| formula | space group | case | method | remark | result |
|---|---|---|---|---|---|
| hydroxylated anatase TiO2(001) with 4.7 terminal OH/nm² | - | reaction O-H* + (O)2Ti(NMe2)2* → (O)3Ti(NMe2)* + HNMe2 (later ligand exchange; following O-H* + Ti(NMe2)4 → O-Ti(NMe2)3* + HNMe2 and then O-H* + O-Ti(NMe2)3* → (O)2Ti(NMe2)2* + HNMe2; the grafted Ti is bonded to two O of the surface), 1.28 nm² cell | RPBE//r2SCAN+rVV10 | r2SCAN+rVV10 missed its lab check on barriers; a lower path may exist; other bonds change too; the proton has already passed before the step; the starting fragment isn't quite the equation's | energy barrier of the reverse surface reaction, from adsorbed products 1.10 eV; effective energy barrier including the desorption step (largest climb from any state to any later state) 0.77 eV |
| rutile MgF2 | - | Pt_{i} | r2SCAN meta-GGA | - | QTAIM charge of the Pt atom with the defect in the +4 charge state 2.03 e; QTAIM charge of the Pt atom with the defect in the +3 charge state 1.64 e; QTAIM charge of the Pt atom with the defect in the +2 charge state 1.10 e; QTAIM charge of the Pt atom with the defect in the +1 charge state 0.54 e; QTAIM charge of the Pt atom with the defect in the 0 charge state -0.20 e; QTAIM charge of the Pt atom with the defect in the -2 charge state -1.49 e |
| monoclinic HfO2 | P21/c | Al on Hf's site next to Al on Hf's site, charge -1, spin 1/2, about C1 symmetry, nucleus: O with 1 Al at 1.95 Å and 2 Hf at 2.01 to 2.03 Å, 2.54 Å from the atom with the most spin | HSE06 hybrid DFT | this charge is never the stable one | ¹⁷O A_iso -6.12 MHz; anisotropic part b of the ¹⁷O hyperfine interaction (A∥ = a_iso + 2b) -6.10 MHz; ¹⁷O nuclear quadrupole coupling e²Qq/h -0.78 MHz; EFG asymmetry parameter η 0.20; spin-up minus spin-down electron count in the atom's Voronoi cell 0.033 electrons; s-orbital spin population in the atom's PAW sphere 0.001 electrons |
| gaseous ZrCl4(NMe3) | - | name: tetrachloro(trimethylamine)zirconium | binary-encounter-Bethe (BEB) theory on G0W0 levels//ωB97X-D3(BJ) | not checked against measurements | peak electron-impact TICS 29.1 Å²; electron energy at the ionization cross section maximum 71 eV |
| ceria (CeO2) | Fm-3m | interstitial Pd | DD-RSH-CAM | this charge state isn't settled | closest palladium–oxygen distance, charge state +6 1.94 Å; closest palladium–oxygen distance, charge state -2 2.47 Å |
| gaseous GaF3(C2H4) | - | name: (ethylene)trifluorogallium | G0W0@ωB97X-D3(BJ)//ωB97X-D3(BJ) | not checked against measurements | E_B of occupied level 8 (numbered from the HOMO, degenerate levels grouped) 17.3 eV; E_B of occupied level 9 (numbered from the HOMO, degenerate levels grouped) 18.2 eV; E_B of occupied level 10 (numbered from the HOMO, degenerate levels grouped) 21.5 eV; E_B of occupied level 11 (numbered from the HOMO, degenerate levels grouped) 27.0 eV; E_B of occupied level 12 (numbered from the HOMO, degenerate levels grouped) 27.5 eV; E_B of occupied level 13 (numbered from the HOMO, degenerate levels grouped) 27.8 eV |
| single boron adatom on a bare MgO(100) surface | - | - | rev-vdW-DF2 | the same calculation in r2SCAN+rVV10 missed its lab check on barriers | lowest hopping diffusion barrier 1.228 eV |
| gaseous YCl2(OSiMe3) | - | name: dichloro(trimethylsiloxo)yttrium | ωB97X-D3(BJ) | - | center-to-ligand Y-Cl separation 2.462 Å; r(Y-O) 1.995 Å; Cl–Y–Cl angle 124 °; Cl-Y-O bond angle 118 ° |
| diamond-cubic Ge | - | Cr_{Ge}, neutral, 2 unpaired electrons | HSE06 hybrid DFT | from a small supercell, whose images affect the defect strongly | isotropic on-site force constant of Cr 9.3 eV/Å² |
| gas-phase ligand exchange Rh(hfac)(CO)2 + SiH2Cl2 → RhH(CO)2 + SiHCl2OC(CF3)(CHC(CF3)(O)) | - | hfac: hexafluoroacetylacetonate | PBE0-D3(BJ)//ωB97X-D3(BJ) | not checked against measurements; the saddle lies below the separated products | activation enthalpy ΔH‡ at 298 K for the singlet pathway from isolated reactants 77.5 kJ/mol |
| Y in place of Hf at the 180° domain wall on (010) in polar orthorhombic (Pca21) Hf0.5Zr0.5O2 | - | with the tetragonal pattern kept and the polar layers in register, cations ordered in planes that alternate along c, at -2% biaxial strain across the polar axis, charge -1, defect at (0, 0, 0) of the non-polar parent's cell, one defect per 53 Å² of wall | r2SCAN on r2SCAN+rVV10 geometries | not checked against measurements; uncorrected for its images' field, which can attract the wall | defect energy offset between the two domains, magnitude 0.018 eV |
| amorphous In-Ga-Zn-O (In:Ga:Zn = 3:1:1) | - | O atom (neighbours In at 2.04 Å (which has 4 O), In at 2.05 Å (6 O), In at 2.10 Å (5 O)), defect-free, quenched sample 6 | HSE06 ΔSCF on r2SCAN geometries | not checked against measurements; a learned potential made the glass | O 1s XPS binding energy shift vs. the mean over O atoms in the defect-free film 0.28 eV |
| reaction Rh(C2H4)2(acac)* → Rh(CH3C(O)CHC(CH2)O)(C2H4)2* + H* on Rh(211) precovered with 7.3 CO per nm² | - | 1.78 nm² cell, acac: acetylacetonate | harmonic transition-state theory on RPBE//rev-vdW-DF2 | may be too fast, as any rise to the separated fragments isn't counted | log10 of the reactive sticking probability at 300 °C, assuming no blocking by the layer -35.1 |
| Ni3Si | Pm-3m | Cd_{Ni} | RPBE on r2SCAN geometries | not checked against measurements | solution energy of Cd relative to bulk Cd and bulk Ni 2.04 eV |
| Ti3SiC2 | P6_3/mmc | interstitial Mo (Mo_{i}) diffusion | RPBE on r2SCAN geometries | not checked against measurements | activation energy for migration within the (001) plane 0.56 eV; highest saddle-point energy along the Mo diffusion path relative to bulk Mo 2.67 eV |
| subsurface H interstitial in Ti(0001) | - | 1.9 H atoms/nm², most stable site 2.15 to 4.3 Å deep | rev-vdW-DF2 | magnetic, but relaxed without spin | vibrational wavenumber of H in the frozen host (lowest of its three modes) 859 cm⁻¹; middle of the three vibrational frequencies of H (host atoms fixed) 865 cm⁻¹; vibrational wavenumber of H in the frozen host (highest of its three modes) 983 cm⁻¹ |